Calculated properties

At the DD-r²SCAN level, the Lu_Hf-W_Hf associate in monoclinic hafnium oxide (space group P21/c) (global-minimum configuration found for each charge state) (remark: not checked against measurements) shows a V_rel (q = 0) of 0.4 Å3.
At the r2SCAN level, interstitial Ir in α-Al2O3 (space group R-3c) (in its lowest form at each charge) (remark: not checked against measurements) shows a charge-state +2 relaxation volume, Fermi level pinned to the valence band edge of 19.6 Å3 and a V_rel (q = +2, E_F = CBM) of 35.5 Å3.
At the PBEsol level, interstitial vanadium (V, which isn't a vacancy) in α-quartz GeO2 (space group P3121) (in the lowest form on its migration path) (remark: a rival form or path lies close; not checked against measurements) shows a charge-state +2 relaxation volume, Fermi level pinned to the valence band edge of 11.0 Å3 and a V_rel (q = +2, E_F = CBM) of 21.0 Å3.
At the DD-r²SCAN level, the S_C-C_i associate in cubic diamond (carbon) (global-minimum configuration found for each charge state) shows a charge-state +2 relaxation volume, Fermi level pinned to the valence band edge of 16.6 Å3, a V_rel (q = +2, E_F = CBM) of 18.3 Å3, a min. slope of formation energy vs. (001) biaxial tensile strain across orientational variants of the defect, q = +2, E_F = VBM of -1113 meV/%, a maximum dE_f/dε over defect orientations for biaxial tensile strain in the (001) plane, q = +2, E_F at the VBM of -620 meV/%, a strain derivative of the defect formation energy for uniaxial stress along [110] (tensile strain positive), charge state +2, E_F at the VBM, minimum over defect orientations of -610 meV/% and a max. dE_f/dε over orientations (uniaxial stress ∥ [110], tensile ε > 0, q = +2, E_F = E_VBM) of -283 meV/%.